DFT results

We ran r2SCAN meta-GGA on ZnAlON (Pmc21) and found that its single-crystal elastic constant C44 is 48.4 GPa, its single-crystal elastic constant C55 is 70.2 GPa and its single-crystal elastic constant C66 is 75.2 GPa.

We ran r2SCAN meta-GGA on Sc₂Rh₆B (Fm-3m) and found that its single-crystal elastic constant C11 is 328 GPa, its single-crystal elastic constant C12 is 158 GPa and its single-crystal elastic constant C44 is 112 GPa.

When TaNb₁₀ (C2/m) is calculated with r2SCAN meta-GGA, the single-crystal elastic constant C44 is 16.0 GPa, the single-crystal elastic constant C55 is 21.4 GPa, the single-crystal elastic constant C66 is 15.8 GPa, the single-crystal elastic constant C15 is -14.8 GPa, the single-crystal elastic constant C25 is 0.9 GPa and the single-crystal elastic constant C35 is 14.0 GPa.

When BiIn₂WO₈ (Cmmm) is calculated with r2SCAN meta-GGA, the single-crystal elastic constant C44 is 64.4 GPa, the single-crystal elastic constant C55 is 75.8 GPa and the single-crystal elastic constant C66 is 28.4 GPa.

We ran r2SCAN meta-GGA on Ag2GeS3 (P21/c) and found that its single-crystal elastic constant C44 is 15.2 GPa, its single-crystal elastic constant C55 is 13.9 GPa, its single-crystal elastic constant C66 is 12.4 GPa, its single-crystal elastic constant C15 is 3.9 GPa, its single-crystal elastic constant C25 is 4.0 GPa and its single-crystal elastic constant C35 is 1.1 GPa.

When FeIr₄Zn₂Ge (P4/mmm) is calculated with r2SCAN meta-GGA, the single-crystal elastic constant C11 is 402 GPa, the single-crystal elastic constant C12 is 155 GPa, the single-crystal elastic constant C13 is 192 GPa, the single-crystal elastic constant C33 is 360 GPa, the single-crystal elastic constant C44 is 118 GPa and the single-crystal elastic constant C66 is 80.9 GPa.

We ran r²SCAN+rVV10 on C₁₆H₂₀CuN₁₄ (P-1) and found that its single-crystal elastic constant C44 is 4.8 GPa, its single-crystal elastic constant C55 is 6.0 GPa, its single-crystal elastic constant C66 is 8.9 GPa, its single-crystal elastic constant C14 is -2.2 GPa, its single-crystal elastic constant C15 is -2.9 GPa and its single-crystal elastic constant C16 is 6.8 GPa.

We ran r²SCAN+rVV10 on SrCa₂SnTe₄ (P2/m) and found that its single-crystal elastic constant C11 is 71.7 GPa, its single-crystal elastic constant C12 is 20.8 GPa, its single-crystal elastic constant C13 is 31.0 GPa, its single-crystal elastic constant C22 is 72.3 GPa, its single-crystal elastic constant C23 is 29.6 GPa and its single-crystal elastic constant C33 is 64.2 GPa.